vacant O site with 2 additional F near the a-SiO2/a-InGaZnO4 interface (model #2), d_int = 1.8 Å (in a-SiO2, from interface #2) | HSE06 (remark: one site in one model; not checked against measurements) | energy gained by binding 2 separate interstitial F atoms from 5.4 Å into a-SiO2 (positive if bound), E_F at the top of the a-InGaZnO4 valence band: 1.28 eV | binding energy of 2 F atoms relative to separate interstitials 5.4 Å into amorphous SiO2 (positive if bound), Fermi level in the middle of the amorphous InGaZnO4 band gap: 3.90 eV | E_b (positive = bound) vs. 2 isolated interstitial F atoms 5.4 Å into a-SiO2, E_F at the CBM of a-InGaZnO4: 5.31 eV